An ordered monolayer of the sulfonic acid C18H38O3S (R-SO3H → RSO3* + H*, R = octadecyl, H* on a surface anion) on bare rutile GeO2(110) (coverage 4.2 molecules nm⁻², 3 per surface cell) was studied in rev-vdW-DF2 (remark: this kind of calculation missed its lab check; sensitive to the slab's thickness; such tilts were far too large; not every molecule is bonded to the surface; protons moved, so the layer isn't quite the equation's product), where its average angle between the molecular tails and the surface normal equals 41.3 deg.